Q: What does PBE0-D3(BJ) on r²SCAN+rVV10 geometries give for one H2 molecule in amorphous SiBCN with 8 at.% H (Si28B24N54C8H10 model) (at one cell's bottleneck, in a ring of 4 Si, 5 B and 9 N atoms, centred 1.78 Å from the nearest atom of the undisturbed glass, closest contact H to H 1.84 Å) (remark: not checked against measurements; the glass is a bond-switching model; for the intact gas, which may also react with the glass)?
A: The activation energy of permeability (peak of the lowest-barrier path across the glass, gas-phase reference) is 0.05 eV and the bottleneck energy of the easiest diffusion path through the glass, relative to the most stable site is 0.25 eV.

Task: estimate the harmonic transition-state theory on r²SCAN+rVV10//rev-vdW-DF2 result for the surface reaction SiOH* → OH* + Si* on the Si-terminated Mo5Si3(110) surface (remark: the same calculation in rev-vdW-DF2 missed its lab check on barriers).
Answer: log10 of the forward rate coefficient in s⁻¹ at 200 °C 0.0, log10 of the forward rate coefficient in s⁻¹ at 300 °C 2.2, log10 of the forward rate coefficient in s⁻¹ at 400 °C 3.8 and log10 of the backward rate constant in site⁻¹ s⁻¹ at 300 °C and unit coverages 6.3